formula & symmetry & system & method & result \\
\hline
YHf2Zr3N6 & P-1 & neutral Zr vacancy (site 2 of 2), 36-atom cell & DFT-r2SCAN & density of states within about 0.4 eV of the Fermi level 0.244 states/eV per atom \\
Sr$_{2}$TiRuO$_{6}$ & Fm$\bar{3}$m & neutral Ti-on-Sr antisite, supercell size: 40 atoms & r²SCAN+D3(BJ)-ATM & density of states within about 0.4 eV of the Fermi level 0.205 states/eV per atom; spin polarisation near the Fermi level -91.24 %; net spin moment of the cell 6 μB; largest spin moment on one atom 1.188 μB \\